Simulation summary

Within PBE, a neutral S interstitial in orthorhombic InS [Pnnm] (32-atom cell, In-rich) (remark: doubtful: it includes the strain energy of another functional's geometry) is found to have a formation energy of 2.62 eV. Within PET-OMat-S (machine-learned potential), SnSi3Ge4 [P-43m] is found to have a shear modulus (Hill average) of 43.74 GPa, a Young's modulus (Hill average) of 106.6 GPa and an energy of mixing from SiGe and SnGe in the F-43m structure of 39.66 meV/atom. A neutral vacancy on the Hf sublattice (site 1 of 2) in hafnium carbide (HfC) [P6<sub>3</sub>mc] (32 atoms/cell) was studied in PBE, where its mean outward shift of the defect site's first shell of neighbours equals 0.158 Å and its largest shift of a host atom equals 0.236 Å. ordered Sn<sub>0.5</sub>Ge<sub>0.5</sub>Sb<sub>2</sub>Te<sub>4</sub> [Cm] was studied in SevenNet-0 (machine-learned potential) (remark: doubtful: it includes the strain energy of another functional's geometry), where its formation energy equals -0.16 eV/atom. Within PBE, a free-standing 2D crystal of Mo1 S3 Se3 W2 (remark: doubtful) is found to have an electron affinity of 3.54 eV. Within PBE, a (111)-oriented film of nickel silicide (NiSi<sub>2</sub>) (ca. 12 Å thick, outermost silicon exchanged for vanadium) is found to have a net magnetic moment of 0.25 μB/atom. Within PBEsol, SrPbF4 [R-3m] is found to have a formation energy of -3.16 eV/atom. Within r2SCAN, a P substitutional on Se in a sheet of molybdenum selenide (MoSe<sub>2</sub>) (dopant: P, 12.5%) (remark: doubtful) is found to have an ionization energy of 5.44 eV. A W substitutional on Ti in anti-CdI2-type Ti<sub>2</sub>O [P-3m1] (dopant: W, 5.56%) was studied in PBE, where its lattice constant a equals 2.975 Å, its lattice constant c equals 4.821 Å, its mean distance from the doped site to its 3 nearest neighbours equals 2.242 Å and its change in volume per atom equals -0.020 %. Within optB88-vdW, calcium phosphide (CaP<sub>3</sub>) [C2/m] is found to have a volume of 20.4 Å³/atom. Within WC, tantalum vanadium niobium oxide (Ta<sub>2</sub>VNbO<sub>10</sub>) [Amm2] (remark: doubtful) is found to have a hole mass (harmonic mean over directions) of 2.727 m_e. Within r2SCAN, Bi1 O6 Pb2 S6 Sb3 [P1] is found to have a mean distance from Bi to its 3 nearest neighbours of 2.198 Å.